reaction Ni(CH2CHCH2)(Cp)* → Ni(Cp)* + CH2CHCH2* on Ni-terminated δ-Ni2Si(100) (axes b < a < c) precovered with 3.8 Cl per nm², periodic surface cell of 1.05 square nanometres by RPBE//rev-vdW-DF2 (remark: the barrier may be too high, as the path starts above the reactants' lowest state; the layer rearranges into a higher form than its reference, and a lower one may exist; the clean surface's value is doubtful) -> TS energy shift, covered minus clean surface, gas-referenced 1.70 eV
CH3OH(ads) → CH3O(ads) + H(ads) on Ir(111) at a CH2CHCH2 precoverage of 2.9 nm⁻², periodic surface cell of 1.03 square nanometres by rev-vdW-DF2 (remark: this method missed its lab check on clean surfaces' barriers; it binds differently on the clean surface) -> TS energy shift, covered minus clean surface, gas-referenced 0.04 eV
the reaction Si2H6* + Cl* → SiH3SiH2* + HCl* on Si-terminated Mo3Si(110) precovered with 8.9 Cl per nm², 1.35 nm² cell by optB88-vdW//rev-vdW-DF2 (remark: the same calculation in rev-vdW-DF2 missed its lab check on clean surfaces' barriers; the barrier may be too high, as the path starts above the reactants' lowest state; the surface itself rearranges; the layer rearranges into a higher form than its reference, and a lower one may exist; the clean surface was searched harder than the layer; it binds differently on the clean surface) -> TS energy shift, covered minus clean surface, gas-referenced 3.64 eV
dissociation of one N(CH3)2 ligand from adsorbed Al(N(CH3)2)3, giving Al(N(CH3)2)2* and N(CH3)2*, on Al/Sc-terminated Al3Sc(111) at an I precoverage of 5.4 nm⁻², periodic surface cell of 2.03 square nanometres by RPBE//rev-vdW-DF2 (remark: it binds differently on the clean surface) -> TS energy shift, covered minus clean surface, gas-referenced 1.70 eV
cleavage of SiH2I2* into SiHI2* and H* on CsCl-structured RuSi(110) with Ru/Si termination and 12.3 preadsorbed O per nm², periodic surface cell of 0.97 square nanometres by rev-vdW-DF2 (remark: this method missed its lab check on clean surfaces' barriers; the layer has a lower arrangement that the search missed; the surface itself rearranges; counts from the reactant's rearranged layer; the search may have missed a lower arrangement of the layer; may include a further rebuilding of the surface; it binds differently on the clean surface; the clean surface's value is doubtful) -> TS energy shift, covered minus clean surface, gas-referenced 1.98 eV
Langmuir–Hinshelwood step CH3OH* + I* → CH3O* + HI* on the (321) surface of Mo precovered with 5.4 I per nm², periodic surface cell of 1.11 square nanometres by rev-vdW-DF2 (remark: this method missed its lab check on clean surfaces' barriers; it binds differently on the clean surface) -> TS energy shift, covered minus clean surface, gas-referenced 1.54 eV
reaction Rh(acac)(cod)* → Rh(cyclo[CH2CH2CHCHCH2CHCHCH])(acac)* + H* on Rh(111) precovered with 15.9 Zn per nm², 1.57 nm² cell, acac: acetylacetonate, cod: 1,5-cyclooctadiene by RPBE//rev-vdW-DF2 (remark: it binds differently on the clean surface) -> TS energy shift, covered minus clean surface, gas-referenced 1.59 eV
the reaction Si2H6* + I* → SiH3SiH2* + HI* on Si-terminated NbSi2(10-12) precovered with 5.2 I per nm², 1.53 nm² cell by RPBE//rev-vdW-DF2 (remark: the barrier may be too high, as the path starts above the reactants' lowest state; the layer rearranges into a higher form than its reference, and a lower one may exist; it binds differently on the clean surface; the clean surface's value is doubtful) -> TS energy shift, covered minus clean surface, gas-referenced 3.15 eV
decomposition of AlH(CH3)2* to AlH(CH3)* + CH3* on Cp-covered Al/Ni-terminated NiAl(110) at 2.4 Cp/nm², periodic surface cell of 1.64 square nanometres by optB88-vdW//rev-vdW-DF2 (remark: the same calculation in rev-vdW-DF2 missed its lab check on clean surfaces' barriers; the search may have missed a lower arrangement of the layer; the clean surface's cell may differ in width) -> TS energy shift, covered minus clean surface, gas-referenced 0.23 eV
reaction Pt(CH3)3(Cp)* → Pt(CH2)(CH3)2(Cp)* + H* on Si-terminated PtSi(011) (axes b < a < c) precovered with 15.8 Si per nm², periodic surface cell of 1.58 square nanometres by optB88-vdW//rev-vdW-DF2 (remark: the same calculation in rev-vdW-DF2 missed its lab check on clean surfaces' barriers; the search may have missed a lower arrangement of the layer; it binds differently on the clean surface) -> TS energy shift, covered minus clean surface, gas-referenced 0.71 eV
reaction Co(iPr-amd)2* → Co(CH3CH(CH2)NC(CH3)NCH(CH3)CH3)(iPr-amd)* + H* on Co/Si-terminated CoSi(100) precovered with 0.6 iPr-amd per nm², 1.56 nm² cell, iPr-amd: N,N'-diisopropylacetamidinate by rev-vdW-DF2 (remark: this method missed its lab check on clean surfaces' barriers; the barrier may be far too high, as the path may not begin at the reactant's lowest pose; the clean surface was searched harder than the layer; it binds differently on the clean surface) -> TS energy shift, covered minus clean surface, gas-referenced 2.34 eV
the reaction H2* → 2 H* on Ru(10-15) precovered with 1.8 chd per nm², 1.69 nm² cell, chd: 1,3-cyclohexadiene by RPBE//rev-vdW-DF2 (remark: the clean surface's cell may differ in width) -> TS energy shift, covered minus clean surface, gas-referenced -0.05 eV
reaction Ti(N(CH3)2)3(Cp)* → Ti(CH3NCH2)(N(CH3)2)2(Cp)* + H* on Si-terminated C54-TiSi2(111) precovered with 2.8 (Cp) per nm², periodic surface cell of 1.82 square nanometres by RPBE//rev-vdW-DF2 (remark: it binds differently on the clean surface) -> TS energy shift, covered minus clean surface, gas-referenced 0.43 eV
adsorbed SiH3N(CH3)2 splitting into adsorbed N(CH3)2 and adsorbed SiH3 on the Si-terminated (10-12) facet of TaSi2, precovered with 7.9 CH3O nm⁻², periodic surface cell of 1.53 square nanometres by rev-vdW-DF2 (remark: this method missed its lab check on clean surfaces' barriers; the layer has a lower arrangement that the search missed; the surface itself rearranges; counts from the reactant's rearranged layer; the top may be too high, as its layer is in a higher form than the reactant's; the search may have missed a lower arrangement of the layer; may include a further rebuilding of the surface; only an estimate, as no saddle converged; it binds differently on the clean surface) -> TS energy shift, covered minus clean surface, gas-referenced 2.34 eV
Co(CO)3(NO)* dissociation to Co(CO)2(NO)* and CO* on the Si-terminated CoSi2(111) surface at a precoverage of 5.4 I nm⁻², periodic surface cell of 1.12 square nanometres by optB88-vdW//rev-vdW-DF2 (remark: the same calculation in rev-vdW-DF2 missed its lab check on clean surfaces' barriers; DFT didn't follow the whole path; the clean surface's value is doubtful; it binds differently on the clean surface) -> TS energy shift, covered minus clean surface, gas-referenced 0.27 eV
dissociation of adsorbed AlI3 into AlI2* and I* on Al-terminated Al3Ti(110) bearing 8.6 CH3 per nm², periodic surface cell of 1.4 square nanometres by RPBE//rev-vdW-DF2 (remark: the layer has a lower arrangement that the search missed; the layer is metastable; only an estimate, as no saddle converged; it binds differently on the clean surface) -> TS energy shift, covered minus clean surface, gas-referenced 5.68 eV